## the reaction Al(C2H5)3* + ZrF4* → Al(C2H5)3F* + ZrF3* on Al-terminated D023-ZrAl3(110)
RPBE//rev-vdW-DF2 results
remark: the barrier may be too low, as DFT didn't follow the whole path
E_act vs. separately adsorbed reactants: 1.03 eV

## Ge(111):H with one H on every top-layer Ge atom, plus 1.6 adsorbed H per nm², removal of one surface atom as GeH4(g), surface unit cell of 1.25 nm²
RPBE//r2SCAN+rVV10 results
remark: not checked against measurements; a rebuilt layer, which a real surface needn't reach; an upper bound
removal energy of the most easily removed site found, with surface species providing any ligands: 1.41 eV

## amorphous ternary oxide containing indium and gallium in a mole ratio of 1 to 2, O atom (bonded to 1 In and 3 Ga; to 1 In and 2 Ga without the defect; 2.75 Å from the defect) at an O vacancy holding one H (charge -1; as H on metal; the missing O was bonded to 3 In and 1 Ga; nearest metals Ga at 1.8 Å, In at 2.2 Å, In at 2.4 Å, In at 2.7 Å and Ga at 2.8 Å)
LAK on r2SCAN geometries results
remark: such values missed their lab check; a learned potential made the glass; metals trap two of the electrons, and in HSE06 such forms are almost never as stable as charge +1; includes a lasting rearrangement of the glass
C_Q(¹⁷O): 2.43 MHz

## amorphous In-Ga oxide (In:Ga = 2:1), O atom (bonded to 3 In and 1 Ga; 3.73 Å from the defect) at interstitial H (charge +1; as a hydroxyl; nearest metals In at 2.5 Å, In at 2.7 Å, Ga at 2.7 Å, In at 2.7 Å and In at 2.9 Å)
r2SCAN results
remark: such values missed their lab check; a learned potential made the glass
C_Q(¹⁷O): 2.67 MHz
η (EFG): 0.48

## InAs (space group F-43m), compressed along the [111] axis, cell otherwise free to relax
r2SCAN results
remark: past the first instability in r2SCAN
lowest vibrational frequency of a small supercell strained 20% in compression (rigid translations removed, imaginary shown as negative): -0.39 THz

## TiSi (space group Pnma), interstitial vanadium diffusion, a > c > b
RPBE on r2SCAN geometries results
remark: not checked against measurements
E_m along [010]: 0.44 eV
E_m (3D): 0.65 eV
solution energy at the highest saddle point, relative to bulk V: 4.83 eV

## near-interface C dangling bond backed by three Si, Al2O3 on 4H-SiC(0001), 0.9 Å into the 4H-SiC from interface 2, the C face, (000-1), of 4H-SiC against Al2O3, total charge 0, reaction: C-H → bare C + H in a nearby bond
r2SCAN results
remark: one path at one site in one model; may include a change elsewhere in the stack; the same calculation in HSE06 missed its lab check
E_a,fwd: 3.06 eV
activation energy for the reverse reaction, E_a,r: 0.69 eV
ΔE = E_final − E_initial: 2.37 eV

## wurtzite GaN (space group P6_3mc), rhenium incorporated on the gallium sublattice, charge +3, spin 1/2, about Cs symmetry, nucleus: Ga with 4 N at 1.91 to 2.08 Å, 3.25 Å from the atom with the most spin, mean of 2 alike
PBEsol on HSE06 geometries results
remark: the isotropic part lacks core polarization
isotropic hf interaction constant a of ⁶⁹Ga: 81.4 MHz
axial hyperfine coupling constant b of ⁶⁹Ga (with A∥ = a + 2b): 6.44 MHz

## c-Si, antimony-tellurium pair (Sb_Si–Te_Si), spin magnetic moments of 1 and 0 μB in charge states +2 and +1, respectively
HISS results
remark: it has rearranged away from the named sites; the pair isn't bound at some charges
configuration coordinate displacement ΔQ for the +2/+1 transition: 11.77 amu^½ Å
largest atom displacement on changing charge state, +2/+1: 0.84 Å

## C2H5SH(ads) on clean Ni(100), molecularly adsorbed at 1.04 per nm²
r2SCAN+rVV10 results
remark: at best metastable, as a reacted form is lower in r2SCAN+rVV10
Q_Bader(adsorbate), net: 0.02 e
ΔΦ_ads: -1.16 eV
absolute value of the Hirshfeld magnetic moment on the adsorbate: 0.01 μ_B

## monoclinic HfO2 (space group P2_1/c), lanthanum-niobium pair (La_Hf–Nb_Hf), charge +2, spin 1, about C1 symmetry, nucleus: Nb with 7 O at 1.87 to 2.27 Å, part of the defect, 7.77 Å from the atom with the most spin
HSE06 results
remark: transition-metal guests' couplings missed their lab check
isotropic part of the ⁹³Nb hyperfine tensor: -0.09 MHz
dipolar ⁹³Nb hyperfine coupling T (A∥ = A_iso + 2T): 0.11 MHz

## In2O3 (amorphous), In atom (bonded to 5 O; to 6 O without the defect; 2.34 Å from the defect) at an O vacancy (charge +2; the missing O was bonded to 4 In; nearest metals In at 2.3 Å, In at 2.5 Å, In at 2.5 Å, In at 2.7 Å and In at 3.7 Å)
HSE06 on r2SCAN geometries results
remark: such values missed their lab check, which had only other elements; a learned potential made the glass
indium-115 quadrupolar coupling C_Q: -160 MHz

## gas-phase Ir(EtCp)(CO)_2 + CH3 ⟶ Ir(cyclo[C(CH2CH2)CHCHCHCH])(CO)2 + CH4
r2SCAN-D4//ωB97X-D3(BJ) results
remark: the same calculation in ωB97M-V missed its lab check on activation energies
enthalpy of activation at 298 K (doublet pathway, from separated reactants): 39.3 kJ mol⁻¹

## aqueous reaction SiF3-N(SiH3)2 + OH⁻ (Si–N scission, SiN_x cluster model), 6 additional explicit water molecules, 1 M etchant, associative mechanism
ωB97M-V/C-PCM//B3LYP-D4 results
remark: this method missed its lab check; ωB97M-V's Si-N barriers are far below those from measured etch rates
largest free energy barrier at 25 °C measured from the reactants or any preceding minimum: 85.8 kJ mol⁻¹
per-bond log10 TST rate (rate in s⁻¹) for 1 M etchant at T = 25 °C: -2.2

## bare MgO(100), ordered monolayer of the carboxylic acid C9H18O2 (R-COOH → RCOO* + H*, R = octyl, H* on a surface anion), 3.25 molecules per nm², 2 per cell
rev-vdW-DF2 results
remark: this kind of calculation missed its lab check; such changes were mostly too negative
coating-induced vacuum level shift without band bending: 0.69 eV

## surface reaction N2H4(ads) → 2 NH2(ads) on Ir(111) with 3.1 preadsorbed acetylacetonate ligands per nm², 1.61 nm² cell, acac: acetylacetonate
RPBE//rev-vdW-DF2 results
remark: the layer rearranges into a higher form than its reference, and a lower one may exist; the layer has a lower arrangement that the search missed; the search may have missed a lower arrangement of the layer
reaction barrier measured from the adsorbed reactant: 0.81 eV

## bixbyite La2O3, phosphorus interstitial
r2SCAN results
phosphorus Bader net charge at a total defect charge of +5: 3.88 e
phosphorus Bader net charge at a total defect charge of +3: 2.31 e
phosphorus Bader net charge at a total defect charge of +1: 0.87 e
phosphorus Bader net charge at a total defect charge of -1: -0.50 e
phosphorus Bader net charge at a total defect charge of -3: -1.62 e

## α-quartz GeO2, silicon-silicon pair (Si_Ge–Si_Ge), charge 0, C1 symmetry, local vibrational mode: the 3rd highest of 16
r2SCAN results
remark: may lie within the host's longitudinal optical band
mode kinetic energy fraction on O at 1.63 Å from the defect Si atom (3rd highest value among 3 such neighbors): 0.04

## bare (101) surface of anatase TiO2, reaction SiH2Cl2 → SiH2Cl* + Cl* (dissociative adsorption), 1.16 nm² surface cell
r2SCAN+rVV10 results
remark: not checked against measurements
adsorption energy E_ads of the reactant (negative = exothermic): -0.75 eV
reaction energy referenced to the separated reactants, for the most favorable site found: -1.55 eV

## elementary reaction Si2H6* → SiH3SiH2* + H* on Si-terminated WSi2(112) (tetragonal phase) at a preadsorbed Si coverage of 9.6 nm⁻², 1.24 nm² surface supercell
RPBE//rev-vdW-DF2 results
remark: the surface itself rearranges; the reactant is unbound in this method, so this means little
reaction barrier measured from the adsorbed reactant: 0.21 eV

## the aqueous cleavage of the Zr-O bond of Zr(OH)3-OZr(OH)3 (a cluster model of ZrO2) by HF, 1 further explicit water, etchant at 1 mol/L, a path on which the metal first binds the new group
LC-ωPBE-D3(BJ)/SMD//B3LYP-D4 results
remark: this method missed its lab check; no saddle was found, so a constrained structure stands in for it; includes the metal's uptake of water; the metal may hold too few waters; forms with a further bridge, which can be much lower, were left out
G_rel of the 3rd TS (Zr-O bond-breaking step, T = 25 °C, zero at isolated reactants): -22.0 kJ mol⁻¹

## polar orthorhombic (Pca21) ZrO2 with Al on 12.5% of the cation sites and compensating vacancies on 3.12% of the O sites, (111) thin film under 0% biaxial strain, one quasirandom Zr28Al4O62 supercell
LDA results
remark: not checked against measurements; the polar phase is strongly distorted
calculated band gap E_g (counting any defect levels): 3.75 eV

## SiO2 on Si0.5Ge0.5(001) strained to Si, Si atom (bonded to 2 Si at 2.33 to 2.34 Å and 1 Ge at 2.38 Å; 0.0 Å from the defect's centre; 0.7 Å into the Si0.5Ge0.5 from the interface) at a Si dangling bond (backed by two Si and one Ge, a model of the Pb1 centre) (charge -1; 0.7 Å into the Si0.5Ge0.5 from the interface) in a stack
r2SCAN ΔSCF on HSE06 geometries results
remark: atoms' shifts narrowly missed their lab check; one small model of the interface; the alloy is an ordered stand-in; the frozen core made Si's shifts 12% too large in test molecules
ΔE_B(Si 2p) with respect to the mean E_B inside the Si0.5Ge0.5 without the defect: -1.60 eV

## amorphous ZrSiO4, reaction Zr-O + NH3 → Zr-NH2 + H-O of one molecule with one Zr-O bond, at one 1.98 Å bond picked for a low transition state, with the attacked Zr bonded to 6 O, and the leaving O to 2 Zr at an angle of 103° to the bond
PBE0-D3(BJ) on r2SCAN+rVV10 geometries results
remark: not checked against measurements; a learned potential made the glass; other bonds change too; the search is unsure in glasses with a metal
reactant complex energy with respect to the isolated molecule and the empty glass: -1.24 eV